* CoNiPd2As2 (Ibam): r²SCAN average volume per atom 13.9 Å³ per atom
* orthorhombic Sr<sub>6</sub>Ca<sub>2</sub>CoFe<sub>7</sub>O<sub>24</sub> (Cmm2, #35): r²SCAN+U average volume per atom 11.2 Å³ per atom
* tetragonal TiPdAg (P4/nmm, #129): r²SCAN average volume per atom 16.2 Å³ per atom
* cubic Fr<sub>2</sub>AgScBr<sub>6</sub> (Fm-3m, #225): r²SCAN+rVV10 average volume per atom 32.9 Å³ per atom
* Ru2FeGa (Fm-3m): r²SCAN average volume per atom 13.2 Å³ per atom
* orthorhombic Mg<sub>3</sub>Ga<sub>3</sub>Sn (Cmmm, #65): r²SCAN average volume per atom 20.5 Å³ per atom
* orthorhombic Ca<sub>2</sub>NiIrSn<sub>2</sub> (Ibam, #72): r²SCAN average volume per atom 22.8 Å³ per atom
* monoclinic Cu<sub>2</sub>InF<sub>8</sub> (C2/m, #12): r²SCAN average volume per atom 12.1 Å³ per atom